{"formula": "NbWS3Se", "sg": "P3m1", "xc": "vdW-DF-cx", "calculated bandgap energy [eV]": 0.00}
{"formula": "NbWAsP₃", "sg": "No. 8", "case": "at 16 GPa", "xc": "revPBE", "calculated bandgap energy [eV]": 0.00}
{"formula": "Fe₉CoPt₂", "sg": "No. 10", "xc": "PBEsol", "calculated bandgap energy [eV]": 0.00}
{"formula": "WSnS₄", "sg": "No. 51", "case": "+1% strain applied along the [010] axis", "xc": "r²SCAN+rVV10", "remark": "doubtful: it relaxed to a cell whose proportions differ from the given one's by over 8%", "calculated bandgap energy [eV]": 0.00}
{"formula": "In₂AlGaO₆", "sg": "No. 146", "case": "(0001) biaxial strain, ε = -1%", "xc": "HSE06@PBE", "calculated bandgap energy [eV]": 3.88}
{"formula": "RuFe₃C₄", "sg": "No. 146", "case": "(11-20) biaxial strain, ε = -0.75%", "xc": "GLLB-SC", "remark": "doubtful: the k-points may have missed a band edge, or a crossing of bands", "calculated bandgap energy [eV]": 0.50}
{"formula": "Li4H4SeSO10", "sg": "P1", "xc": "HSE06@PBE", "calculated bandgap energy [eV]": 6.41}
{"formula": "Pb₃ZrTi₂O₉", "sg": "No. 6", "case": "+1.6% strain applied along the [001] axis", "xc": "r²SCAN+rVV10", "calculated bandgap energy [eV]": 2.43}
{"formula": "AgNiAsBr", "sg": "No. 160", "case": "at 4.5 GPa", "xc": "RPBE", "calculated bandgap energy [eV]": 0.00}
{"formula": "half-Heusler ZrPdSn", "case": "(111) biaxial strain, ε = -1.5%", "xc": "PBEsol", "calculated bandgap energy [eV]": 0.43}
{"formula": "NiPd", "sg": "No. 164", "case": "-2.25% strain along the [1-100] axis, no transverse cell relaxation", "xc": "PBE", "calculated bandgap energy [eV]": 0.00}
{"formula": "cuprous oxide (Cu₂O)", "sg": "No. 224", "xc": "HSE06", "calculated bandgap energy [eV]": 2.22, "experiment": "band gap = 2.2 eV (cuprite)"}